Simulation summary

HSE06 predicts that tetragonal InMgBr2Cl [P4/mmm] (+2% axial strain in the [110] direction) (remark: without LO-TO splitting) has a highest-frequency Γ mode without LO–TO splitting of 314 1/cm.
HSE06 predicts that tetragonal Al2Co3Nb [P4/mmm] (remark: without LO-TO splitting) has a highest-frequency Γ mode without LO–TO splitting of 396 1/cm.
HSE06 predicts that trigonal In2Au2MgBa [P-3m1] (remark: without LO-TO splitting) has a highest-frequency Γ mode without LO–TO splitting of 184 1/cm.
PBEsol gives tetragonal CdHf5 [P4/mmm] (+2% axial strain in the [100] direction) (remark: without LO-TO splitting) a highest-frequency Γ mode without LO–TO splitting of 145 1/cm.
PBEsol predicts that monoclinic Zn4Mg2TeSSe4 [C2/m] (in the Mg2Cd4TeSSe4 lattice) (remark: without LO-TO splitting) has a highest-frequency Γ mode without LO–TO splitting of 257 1/cm.
r2SCAN gives rhombohedral InSrB2O6 [R-3] (remark: without LO-TO splitting) a highest-frequency Γ mode without LO–TO splitting of 1248 1/cm.
PBEsol predicts that cubic TiSnF6 [Fm-3m] (remark: without LO-TO splitting) has a highest-frequency Γ mode without LO–TO splitting of 608 1/cm.
MACE-MPA-0 (machine-learned potential) predicts that orthorhombic Zn4Mg2S5Se [Pmm2] (remark: without LO-TO splitting) has a highest-frequency Γ mode without LO–TO splitting of 307 1/cm.